RuMgO<sub>4</sub> [P2/c] by r²SCAN shifted to the HSE06 gap => calculated absorption onset relative to the band gap 0.13 eV, direct absorption edge (α = 10 μm⁻¹) 1.76 eV, direct absorption coefficient at 589 nm 20 per μm, ideal solar cell efficiency η (thickness L = 0.5 μm, direct absorption) 28.8 %
CuK<sub>2</sub>GeBr<sub>5</sub> [Cmc2<sub>1</sub>] by r²SCAN+rVV10 shifted to the HSE06 gap => calculated absorption onset relative to the band gap 0.90 eV, direct absorption edge (α = 10 μm⁻¹) 4.33 eV, direct absorption coefficient at 589 nm 0.00 per μm, ideal solar cell efficiency η (thickness L = 0.5 μm, direct absorption) 3.3 %
TmDyLi<sub>2</sub>Se<sub>4</sub> [P2/m] by r²SCAN shifted to the HSE06 gap (remark: 4f levels left out) => calculated absorption onset relative to the band gap 1.15 eV, direct absorption edge (α = 10 μm⁻¹) 3.60 eV, direct absorption coefficient at 589 nm 0.00 per μm, ideal solar cell efficiency η (thickness L = 0.5 μm, direct absorption) 1.2 %
RuMgKCl<sub>6</sub> [P312] by r²SCAN+rVV10 shifted to the HSE06 gap => calculated absorption onset relative to the band gap 0.04 eV, direct absorption edge (α = 10 μm⁻¹) 4.21 eV, direct absorption coefficient at 589 nm 0.00 per μm, ideal solar cell efficiency η (thickness L = 0.5 μm, direct absorption) 9.1 %
Np<sub>3</sub>AgRb<sub>2</sub>O<sub>12</sub> [R-3m] by r²SCAN shifted to the HSE06 gap => calculated absorption onset relative to the band gap 0.16 eV, direct absorption edge (α = 10 μm⁻¹) 3.27 eV, direct absorption coefficient at 589 nm 0.00 per μm, ideal solar cell efficiency η (thickness L = 0.5 μm, direct absorption) 8.4 %
HoLa<sub>2</sub>Tl<sub>3</sub>S<sub>6</sub> [C2/m] by r²SCAN+rVV10 shifted to the HSE06 gap (remark: 4f levels left out) => calculated absorption onset relative to the band gap 0.92 eV, direct absorption edge (α = 10 μm⁻¹) 3.82 eV, direct absorption coefficient at 589 nm 0.00 per μm, ideal solar cell efficiency η (thickness L = 0.5 μm, direct absorption) 2.1 %
K2TeBr4 [I4/mmm] by r²SCAN+rVV10 shifted to the HSE06 gap => calculated absorption onset relative to the band gap 0.26 eV, direct absorption edge (α = 10 μm⁻¹) 3.96 eV, direct absorption coefficient at 589 nm 0.00 per μm, ideal solar cell efficiency η (thickness L = 0.5 μm, direct absorption) 5.3 %
C<sub>14</sub>H<sub>4</sub>N<sub>4</sub>O<sub>2</sub>S<sub>2</sub> [P2<sub>1</sub>/c] by r²SCAN+rVV10 shifted to the HSE06 gap => calculated absorption onset relative to the band gap 0.50 eV, direct absorption edge (α = 10 μm⁻¹) 2.69 eV, direct absorption coefficient at 589 nm 0.00 per μm, ideal solar cell efficiency η (thickness L = 0.5 μm, direct absorption) 12.2 %
SnRbCsTeS<sub>2</sub> [C2/m] by r²SCAN+rVV10 shifted to the HSE06 gap => calculated absorption onset relative to the band gap 0.27 eV, direct absorption edge (α = 10 μm⁻¹) 3.42 eV, direct absorption coefficient at 589 nm 0.00 per μm, ideal solar cell efficiency η (thickness L = 0.5 μm, direct absorption) 6.1 %
MgPbS<sub>2</sub> [R-3m] by r²SCAN shifted to the HSE06 gap with spin–orbit coupling => calculated absorption onset relative to the band gap 0.84 eV, direct absorption edge (α = 10 μm⁻¹) 2.73 eV, direct absorption coefficient at 589 nm 1.1 per μm, ideal solar cell efficiency η (thickness L = 0.5 μm, direct absorption) 12.7 %
Li6FeN4 [P42/nmc] by r²SCAN shifted to the HSE06 gap => calculated absorption onset relative to the band gap 0.74 eV, direct absorption edge (α = 10 μm⁻¹) 2.60 eV, direct absorption coefficient at 589 nm 0.00 per μm, ideal solar cell efficiency η (thickness L = 0.5 μm, direct absorption) 8.7 %
RuCs<sub>2</sub>Br<sub>6</sub> [I4/mmm] by r²SCAN+rVV10 shifted to the HSE06 gap => calculated absorption onset relative to the band gap 0.92 eV, direct absorption edge (α = 10 μm⁻¹) 2.77 eV, direct absorption coefficient at 589 nm 0.00 per μm, ideal solar cell efficiency η (thickness L = 0.5 μm, direct absorption) 8.3 %